Calculated properties

With RPBE//rev-vdW-DF2, we obtain for the reaction WOF4(g) + 2 HCHO(g) → W(s) + CO2(g) + CO(g) + 4 HF(g) (remark: this method missed its lab check, putting depositions too far uphill) an electronic reaction energy of 2.08 eV, a reaction free energy with each gas at 1 bar (200 °C) of 0.20 eV, a reaction free energy with each gas at 1 bar (300 °C) of -0.18 eV and a reaction free energy with each gas at 1 bar (400 °C) of -0.57 eV. With RPBE//rev-vdW-DF2, we obtain for the reaction MoOCl4(g) + 4 SiH2I2(g) → MoSi2(s) + SiCl4(g) + SiI2(g) + H2O(g) + 6 HI(g) (remark: this method missed its lab check, putting depositions too far uphill) an electronic reaction energy of 1.41 eV, a reaction free energy with each gas at 1 bar (200 °C) of -0.97 eV, a reaction free energy with each gas at 1 bar (300 °C) of -1.43 eV and a reaction free energy with each gas at 1 bar (400 °C) of -1.89 eV.